Simulation summary

When the recoil ejection of Mo from the surface of pristine molybdenum (211) surface (E<sub>recoil</sub> = 7.444 eV, directed along the outward normal, on the topmost Mo (8 Mo–Mo bonds to the slab), A<sub>cell</sub> = 0.97 nm², T = 0 K, single run) is calculated with r2SCAN molecular dynamics, the restoring force on Mo at 14.89 fs is 3.93 eV/Å, the restoring force on Mo at 28.43 fs is 3.00 eV/Å, the restoring force on Mo at 47.36 fs is 2.11 eV/Å, the restoring force on Mo at 69.83 fs is 1.71 eV/Å, the restoring force on Mo at 92.15 fs is 1.33 eV/Å and the restoring force on Mo at 124.73 fs is 0.89 eV/Å.